{"formula": "H-precovered GaN(0001̄)", "case": "neutral Ge atom on Ga's site, 0.75 ML H coverage, 1.05 nm² surface cell", "xc": "r2SCAN+rVV10", "remark": "the polar slab has an unscreened field", "average Ge–host bond length in the fourth layer [Å]": 1.89, "mean bond length ⟨d(Ge–host)⟩ for Ge at a site in the 6th atomic layer [Å]": 1.88}